Simulation summary

Q: What does HSE06 hybrid DFT give for rhombohedral V2Pd2C (R-3m)?
A: The density of electronic states g(E) within roughly 0.4 eV on either side of the Fermi level is 0.654 states/eV per atom.